Computed values

Q: What does r²SCAN give for scandium silver sulfide (Sc3AgS) (space group Pnma)?
A: The absorption cross section per unit volume of a small sphere in water from 400 to 700 nm is 24 μm²/μm³ and the absorption cross section per unit volume of a small sphere in water from 700 to 1350 nm is 6.8 μm²/μm³.

Q: What does r²SCAN give for CaSc3Ag4 intermetallic (space group P4/mmm)?
A: The bare intraband plasma frequency ħω_p is 4.94 eV, the lowest plasmon frequency is 11.10 eV, the quasi-static Q_LSPR (−ε1/ε2) at 633 nm is 0.37, the absorptance averaged over the solar spectrum in the opaque limit is 39 %, the T_vis of a 10 nm film is 48 % and the spectral extent of optical hyperbolicity is 0.00 eV.

Task: estimate the r²SCAN+rVV10 result for C10H8CdN2O4S (space group P-421m).
Answer: electric field gradient (EFG) Vzz at sulfur nuclei 0.60 ×10²¹ V/m², η of the EFG at S 0.00, absolute value of the nuclear quadrupole coupling constant of sulfur 1.01 MHz and highest NQR transition frequency for S 0.504 MHz

Task: estimate the r²SCAN+U shifted to the HSE06 gap result for ZnFeF5 (space group P21/c).
Answer: refractive index at 589 nm for light polarized nearly perpendicular to the ab plane 1.54, index of refraction at 589 nm along a principal axis tilted 8° from a 1.57 and refractive index at 589 nm for light polarized along b 1.57

Q: What does r²SCAN give for La4RuPd3 intermetallic (space group Pmm2)?
A: The palladium 4d occupation number per atom is 9.2 and the barycentre of the filled part of the Pd 4d band referenced to the Fermi energy is -3.31 eV.

Task: estimate the r²SCAN result for Li3Ta3TeO12 (space group P1).
Answer: shortest Ta–O distance 1.89 Å, shortest Te–O distance 1.90 Å and shortest Li–O distance 1.99 Å

Task: estimate the r²SCAN+rVV10 result for C5H9BCl3CuNO3 (space group Cc).
Answer: average net Bader charge per Cl atom -0.64 e

Task: estimate the r²SCAN+rVV10 shifted to the HSE06 gap result for C7H5Cl3O (space group P2_1/c).
Answer: absorption threshold for vertical transitions at α = 1 μm⁻¹ 4.95 eV, theoretical absorption onset energy minus bandgap 0.00 eV, absorption threshold for vertical transitions at α = 10 μm⁻¹ 5.01 eV, direct contribution to the absorption coefficient at 589 nm 0.00 per μm and limiting efficiency of a 0.5-micrometre-thick solar cell based on the direct absorption spectrum 0.0 %

Task: estimate the r²SCAN result for vanadium zinc nitride (V3ZnN) (space group Cmcm).
Answer: V 3d contribution to N(EF) in states per eV per V atom 0.62, Zn 3d contribution to N(EF) in states per eV per Zn atom 0.013 and N 2p contribution to N(EF) in states per eV per N atom 0.028

Task: estimate the r²SCAN result for Cm2Tl3Pb3 (space group Pmmm).
Answer: ρλ product along the least favorable axis 18.3 ×10⁻¹⁶ Ω m²

Q: What does r²SCAN give for NbMnFeSn intermetallic (space group F-43m)?
A: The bulk modulus is 135 GPa.

Task: estimate the r²SCAN result for hafnium iridium germanide (Hf2IrGe2) (space group C2/m).
Answer: shortest Ir–Ge distance 2.45 Å, shortest Hf–Ge distance 2.73 Å and shortest Hf–Ir distance 2.77 Å

Q: What does r²SCAN give for YMg3Ag2 intermetallic (space group P6_3/mmc)?
A: The Re(ε) at 633 nm is -9.3 and the imaginary part of the dielectric constant at a wavelength of 633 nm is 10.

Q: What does r²SCAN give for Ca2RhZn3 intermetallic (space group P6_3/mmc)?
A: The CIELAB lightness L* is 82, the a* coordinate in CIELAB color space is -1, the CIE b* is 2 and the CIELAB chroma C* is 2.

Q: What does r²SCAN give for La3Rh2Al4 (space group C2/m)?
A: The interband ε2 at 0.5 eV is 62, the interband ε2 at 0.75 eV is 44, the interband ε2 at 1 eV is 41, the interband ε2 at 1.25 eV is 33, the interband ε2 at 1.5 eV is 29 and the interband ε2 at 2 eV is 17.

Q: What does r²SCAN+rVV10 give for potassium strontium terbium bromide (KSrTbBr6) (space group P-31c)?
A: The effective mass of electrons is 3.50 m0.